{"formula": "Ni/Si-terminated NiSi(010) with one Si atom 1.6 Å below the surface replaced by W", "case": "axes b < a < c", "xc": "rev-vdW-DF2", "remark": "a host atom moved far off its site; metastable, as a structure with a displaced host atom lies lower", "height of the tungsten atom over the uppermost atoms of the pristine surface [Å]": -1.36, "W offset from the lattice site [Å]": 0.65, "closest tungsten–nickel contact distance [Å]": 2.38, "closest tungsten–silicon contact distance [Å]": 2.42, "q_Bader(W) [e]": 0.39, "largest host-lattice atomic displacement u_max [Å]": 1.50}
{"formula": "W replacing one Ni atom in the topmost atomic layer of the Ni-terminated (100) surface of δ-Ni2Si", "case": "axes b < a < c", "xc": "rev-vdW-DF2", "remark": "run without spin, though it may be magnetic", "height of the tungsten atom over the uppermost atoms of the pristine surface [Å]": 0.19, "W offset from the lattice site [Å]": 0.19, "closest tungsten–silicon contact distance [Å]": 2.44, "closest tungsten–nickel contact distance [Å]": 2.54, "q_Bader(W) [e]": 0.27, "largest host-lattice atomic displacement u_max [Å]": 0.13}
{"formula": "W in place of one Ir atom 3.8 Å below the Ir(100) surface", "xc": "rev-vdW-DF2", "remark": "the real surface reconstructs, unlike this one", "height of the tungsten atom over the uppermost atoms of the pristine surface [Å]": -3.78, "W offset from the lattice site [Å]": 0.01, "closest tungsten–iridium contact distance [Å]": 2.70, "q_Bader(W) [e]": 1.17, "largest host-lattice atomic displacement u_max [Å]": 0.05}
{"formula": "Al/Ir-terminated IrAl(110) with one Ir atom 2.3 Å below the surface replaced by W", "xc": "rev-vdW-DF2", "height of the tungsten atom over the uppermost atoms of the pristine surface [Å]": -2.03, "W offset from the lattice site [Å]": 0.33, "closest tungsten–iridium contact distance [Å]": 2.45, "closest tungsten–aluminum contact distance [Å]": 2.65, "q_Bader(W) [e]": -0.33, "largest host-lattice atomic displacement u_max [Å]": 0.32}